Computed values

According to rev-vdW-DF2, conversion of the ring species cyclo[C(CH2CH3)(O)CCCHCH]* to cyclo[C(CH2CH3)(O)CCCCH]* with release of H* onto Ru(10-15) has a breaking C-H bond distance at the TS of 1.69 Å, a rigid-slab imaginary frequency at the first-order saddle point, given as a positive number of 886 cm-1, a transition-state net Bader charge of the adsorbate of -1.55 e and a ZPE difference between transition state and initial state of -0.18 eV.